Calculated properties

Compound & Space group & System & Functional & Remark & Isotropic hf interaction constant a of ⁶⁹Ga [MHz] & Axial hyperfine coupling constant b of ⁶⁹Ga (with A∥ = a + 2b) [MHz] \\
\hline
wurtzite GaN & P63mc & Sb on N's site, charge +2, spin 1, about C1 symmetry, nucleus: Ga with 3 N at 1.91 to 1.92 Å and 1 Sb at 2.44 Å, 2.44 Å from the atom with the most spin & PBEsol on HSE06 geometries & the ground state is unsure; the isotropic part lacks core polarization & -26.9 & 2.45 \\